DFT-HSE06 gives Ta at an interstitial site in hexagonal La2O3 [P-3m1] a nearest-neighbour Ta–O distance, charge state 0 of 2.26 Å and a nearest-neighbour Ta–O distance, charge state -1 of 2.28 Å.